Computed values

Mg₅Pd (P4/mmm); hybrid DFT (HSE06); theoretical band gap 0.0 eV
Rb2Na3Br5 (C2/m); DFT (r2SCAN); theoretical band gap 4.6 eV
Pt₈Cu₃Ag (P-4m2); hybrid DFT (HSE06); theoretical band gap 0.0 eV
TaRhNiCu (I-4m2); DFT-PBEsol; theoretical band gap 0.0 eV
Zr₂N₂O(010) slab (C2/m), 8.5 Å thick film; DFT (r2SCAN); theoretical band gap 1.8 eV
CaGa₂SiN₄(100) slab (I-42m), 12.3 Å thick film; HISS+SOC; theoretical band gap 2.1 eV
ordered Hf₀.₅Ti₀.₅MoN₂ (C2/m); hybrid DFT (HSE06); theoretical band gap 0.0 eV
SrAuAs(110) slab (I4₁md), 4.6 Å thick film; hybrid DFT (HSE06); theoretical band gap 0.5 eV
TiRhAs (F-43m); hybrid DFT (HSE06); theoretical band gap 1.7 eV
Co₃Al (Fm-3m); WC; theoretical band gap 0.0 eV
TaTi₂Fe (Ama2); r2SCAN+rVV10; theoretical band gap 0.0 eV
Tl₂CdTiO₄ (I-4); hybrid DFT (HSE06); theoretical band gap 3.1 eV